Calculated properties

crystal  case  functional  remark  result
CH2CH* → CH2* + CH* on Al/Sc-terminated Al3Sc(111)  -  rev-vdW-DF2  not checked against measurements  reaction energy (each species adsorbed separately) -0.30 eV
bare TiN(100)  reaction [C4H10O3Si]H* + MoO2Cl2 → [C4H10O3Si]MoOCl2(OH)* at a full inhibitor layer of butyltrihydroxysilane (bound by Si(nBu)(OH)3 → SiC4H11O3* + ½ H2; 5.6 per nm²), 1.78 nm² cell  rev-vdW-DF2//r2SCAN+rVV10  not checked against measurements  reaction energy (from the separated reactants to the adsorbed products) 2.32 eV
formation of SiF* and an adsorbed chlorine atom from SiClF* on silicon-terminated C49-type TiSi2(021) (Miller indices for a < c < b)  -  optB88-vdW//rev-vdW-DF2  not checked against measurements  reaction energy (each species adsorbed separately) -0.48 eV
the reaction Ir(CH3CH(CH2)CH3)F5* → Ir(CH3C(CH2)CH3)F5* + H* on Al/Ir-terminated IrAl(110)  -  r2SCAN+rVV10//rev-vdW-DF2  this method puts whole depositions too far uphill; a bond is so stretched that an adsorbate may be little more than its pieces  reaction energy (each species adsorbed separately) -0.21 eV
surface step CH2CHO* + O* → CH2CO* + OH* on the (111) face of iridium  -  optB88-vdW//rev-vdW-DF2  not checked against measurements  reaction energy (each species adsorbed separately) -0.07 eV
amorphous TiO2 with 4.1 OH per 100 Å² of surface  reaction [C5H6N]* + Ru(tmm)(CO)3 → [C5H6N]Ru(tmm)(CO)2* + CO (Ru(tmm)(CO)3 = tricarbonyl(trimethylenemethane)ruthenium) at a full inhibitor layer of pyridine (bound by pyridine + H* → C5H6N*; 1.4 per nm²), less one molecule per cell,, 1.46 nm² surface unit cell  optB88-vdW//r2SCAN+rVV10  not checked against measurements; a product has no bond to the surface, and might desorb; one patch of a glass that a learned potential made  reaction energy (from the separated reactants to the adsorbed products) 0.96 eV; reaction energy (from the separated reactants to the separated products) 1.27 eV
surface reaction SiClCH3(a) → CH3(a) + SiCl(a) over Ni-terminated Ni2Si(100) (δ phase, axes b < a < c)  -  RPBE//rev-vdW-DF2  not checked against measurements  reaction energy (each species adsorbed separately) 0.26 eV
the reaction NH3* → NH2* + H* on Ru(0001) precovered with 1.9 chd per nm²  1.59 nm² cell, chd: 1,3-cyclohexadiene  rev-vdW-DF2  not checked against measurements  reaction energy (each species adsorbed separately) -0.31 eV
Si(100)-(2×1) with H-Si-Si-H surface dimers (one H per dimer atom)  reaction PH2(tBu) → PH2* + tBu* (opening one of the surface's Si-Si bonds; PH2(tBu) = (tert-butyl)phosphine), 1.18 nm² surface unit cell  rev-vdW-DF2//r2SCAN+rVV10  not checked against measurements  reaction energy (from the separated reactants to the adsorbed products, with the surface annealed) -0.18 eV
the reaction CH2NH2* → CHNH2* + H* on Co(0001)  -  rev-vdW-DF2  not checked against measurements  reaction energy (each species adsorbed separately) -0.04 eV
amorphous HfO2 with 6.7 OH per 100 Å² of surface  reaction MoO2Cl2 → MoO2Cl* + Cl*, 1.19 nm² surface unit cell  optB88-vdW//r2SCAN+rVV10  not checked against measurements; one patch of a glass that a learned potential made; other bonds change too  reaction energy (from the separated reactants to the adsorbed products) -1.64 eV
reaction MoCp2Cl2* → Mo(cyclo[CCHCHCHCH])CpCl2* + H* on Mo(110)  -  optB88-vdW//rev-vdW-DF2  this method puts whole depositions too far uphill  reaction energy (each species adsorbed separately) -3.72 eV